We ran r2SCAN+rVV10 on a C atom (in C12H29N3Ta; bonded to 2 H, N and C; 4.0 Å above the adsorbate-free surface's top heavy atom) of the adsorbed product of the step O-H* + Ta(NtBu)(NEt2)3 → O-Ta(NtBu)(NEt2)2* + HNEt2 on hydroxylated hexagonal La2O3(0001), with 10.0 OH per nm² (coverage 0.83 per nm²) (remark: one of several forms of this termination; the surface is metastable, as it has a lower form; the product may have lower forms) and found that its shortest bond length C-H is 1.09 Å, its longest bond length C-H is 1.10 Å, its bond length C-N is 1.46 Å and its bond length C-C is 1.53 Å.
When S on O's site in rhombohedral BaTiO3 (space group R3m) is calculated with r2SCAN with HSE06 band edges (remark: a further charge may be stable), the highest stable charge is 4 e and the lowest stable charge is 0.00 e.
When the reaction Co(acac)2* → Co(CH3C(O)CHC(CH2)O)(acac)* + H* on Co/Si-terminated CoSi(100) precovered with 5.1 CH3 per nm² (1.56 nm² cell, acac: acetylacetonate) is calculated with harmonic transition-state theory on optB88-vdW//rev-vdW-DF2 (remark: the same calculation in rev-vdW-DF2 missed its lab check on clean surfaces' barriers; any barrier to entering the layer is left out; may be too fast, as any rise to the separated fragments isn't counted), the log10 of the reaction probability per collision from the gas (300 °C, if the layer doesn't block it) is -6.4.
When the band of the umbrella of CH3 bonded to C (4 modes per cell) at the reacting site after the step Si-H* + Ir(acac)3 → Si-Ir(acac)2* + Hacac on hydrogen-terminated silicon (100)-(2×1) with one hydrogen atom at each end of every dimer (cell area 1.2 nm²) is calculated with r2SCAN+rVV10 (remark: not checked against measurements; the product may have lower forms), the infrared intensity (per cell, field normal to the surface) is 1.2 km/mol.
We ran CCSD(T)//ωB97X-D3(BJ) on gaseous BCl2(dmp) (name: dichloro(3-dimethylaminopropyl)borane) (remark: not checked against measurements) and found that its vertical ionization energy is 9.81 eV and its adiabatic ionization energy is 8.86 eV.
We ran DFT-r2SCAN on an O atom (bonded to 1 In and 3 Ga; to 1 In and 2 Ga without the defect; 2.85 Å from the defect) at interstitial H (charge -1; as H on metal; nearest metals Ga at 1.5 Å, In at 2.5 Å, Ga at 2.6 Å, Ga at 3.1 Å and In at 3.4 Å) in amorphous In-Ga oxide (In:Ga = 2:1) (remark: such values missed their lab check; a learned potential made the glass; usually not the lowest form at this charge; includes a lasting rearrangement of the glass) and found that its quadrupole coupling C_Q of ¹⁷O is 3.81 MHz and its field-gradient asymmetry η is 0.64.
We ran RPBE//rev-vdW-DF2 on the reaction HfF4(g) → HfF4(s) (remark: this method missed its lab check, putting depositions too far uphill) and found that its electronic reaction energy is -0.54 eV, its reaction free energy with each gas at 1 bar (200 °C) is 0.53 eV, its reaction free energy with each gas at 1 bar (300 °C) is 0.74 eV and its reaction free energy with each gas at 1 bar (400 °C) is 0.95 eV.
When a C atom (bonded to H and 2 C; one of 5 alike) of intact adsorbed benzaldehyde on dried a-SiO₂ slab with a free OH coverage of 1.4 nm⁻² and strained Si exposed at the surface (adsorbed at a surface density of 0.69 × 10¹⁴ per cm²) is calculated with PBEsol ΔSCF on r2SCAN+rVV10 geometries (remark: not checked against measurements; one small patch, and a learned potential made the glass; the surface is metastable, as it has a lower form; at best metastable, as a reacted form is lower; less sure, as electrons probably drifted into a level that the hole pulls down), the core-level C 1s binding-energy shift (relative to C bonded to H and 2 C in gaseous benzaldehyde, a mean over 5 such atoms) is 0.40 eV.
We ran r2SCAN with semicore states on an O atom (bonded to 3 In at 2.06 to 2.18 Å) in amorphous phase of In-Ga-Zn-O with 3:1:1 cation stoichiometry (non-defective cell, melt-quench realization 5) (remark: such values missed their lab check; a learned potential made the glass) and found that its quadrupole coupling C_Q of ¹⁷O is 3.09 MHz.
When a surface Zr atom (bonded to 6 O, and to F of the adsorbate; 1.6 Å below the adsorbate-free surface's top heavy atom) beside intact adsorbed CHF3 on hydroxylated monoclinic ZrO₂(1̄11) surface (4.5 bridging OH/nm²) (adsorbed at a surface density of 0.75 × 10¹⁴ per cm²) is calculated with r2SCAN ΔSCF on r2SCAN+rVV10 geometries (remark: its lab check passed, but had no case like this; its calibration, in a metal, may not carry over; less sure for a transition metal in a compound), the core-level Zr 3d5/2 binding energy (from the vacuum level of the adsorbate-free surface, calibrated to one measured line) is 185.92 eV.
When the reaction Al(CH₃)₂Cl* → Al(CH₃)₂* + Cl* on Al-terminated D023-ZrAl₃(110) is calculated with optB88-vdW//rev-vdW-DF2 (remark: this method puts whole depositions too far uphill), the reaction energy (each species adsorbed separately) is 0.05 eV.
We ran harmonic transition-state theory on r2SCAN+rVV10//rev-vdW-DF2 on the reaction SiF3N(CH3)2* → SiF2N(CH3)2* + F* on Si-terminated Mo5Si3(110) (remark: the same calculation in rev-vdW-DF2 missed its lab check on barriers) and found that its log10 of the forward rate constant in s⁻¹ (200 °C) is 2.2, its log10 of the forward rate constant in s⁻¹ (300 °C) is 3.6, its log10 of the forward rate constant in s⁻¹ (400 °C) is 4.6, its log10 of the backward rate constant in s⁻¹ (300 °C, per site at unit coverages) is 0.2 and its log10 of the reaction probability per collision from the gas (300 °C) is -8.7.
We ran DFT-HSE06 on a Si-for-Hf substitution (SiHf) in ferroelectric orthorhombic HfO₂ (net spin moment: 1 μB for charge +1, 0 μB for charge 0) (remark: such barriers missed their lab check, and real ones can be far lower) and found that its classical capture barrier from the configuration-coordinate curves (electron capture at charge +1) is 2.41 eV.
When MoO2Br2 adsorbed on Si-terminated tetragonal MoSi2(112) precovered with 19.4 Mo per nm² (1.24 nm² cell) is calculated with RPBE//rev-vdW-DF2 (remark: the same calculation in rev-vdW-DF2 missed its lab check on clean surfaces; the surface itself rearranges; an adsorbed state may be short-lived; it may split as it lands), the adsorption energy (negative if bound) is -5.55 eV.
We ran r2SCAN-D4//ωB97X-D3(BJ) on the exchange reaction TiBr₄(g) + Ga(CH₃)₃(g) → Ti(CH₃)Br₃(g) + Ga(CH₃)₂Br(g) (remark: not checked against measurements) and found that its transition-state enthalpy at 298 K (relative to the separated reactants, singlet path, step 1 of 2) is 3.6 kJ/mol.
When a Zn atom (bonded to 3 O and 1 H; to 3 O without the defect; 1.73 Å from the defect) at an O vacancy holding one H (charge -1; as H on metal; the missing O was bonded to 4 Zn; nearest metals Zn at 1.6 Å, Zn at 1.7 Å, Zn at 1.7 Å, Zn at 2.2 Å and Zn at 3.5 Å) in amorphous Ga-Zn oxide (Ga:Zn = 1:5) is calculated with DFT-r2SCAN (remark: such values missed their lab check; a learned potential made the glass; metals trap two of the electrons, and in HSE06 such forms are almost never as stable as charge +1), the quadrupole coupling C_Q of ⁶⁷Zn is -17.5 MHz and the field-gradient asymmetry η is 0.89.